Computed values

A C atom (bonded to 3 H and Si; C-Si 1.87 Å; one of 5 alike) of intact adsorbed SiMe3(NHSiMe3) on dehydrated a-SiO2 surface carrying free OH groups (1.4 per nm²) alongside strained, exposed Si atoms (coverage 0.69 per nm²) was studied in HSE06 ΔSCF on r²SCAN+rVV10 geometries (remark: not checked against measurements; one small patch, and a learned potential made the glass; the surface is metastable, as it has a lower form), where its core-level C 1s binding-energy shift (relative to C bonded to 3 H and Si in gaseous SiMe3(NHSiMe3)) equals 1.10 eV.